DFT results

- BaSrAg8Zn2 in P-6m2: optB86b-vdW (remark: doubtful: it includes the strain energy of another functional's geometry) energy of mixing from SrAg4Zn and BaAg4Zn in the P-6m2 structure -0.282 meV/atom